Simulation summary

trigonal WTa2CN2 [P3m1], V_{N}[0] (next to 3 Ta and 3 W), 24-site supercell by PBEsol => density of states within about 0.4 eV of the Fermi level 0.330 states/eV per atom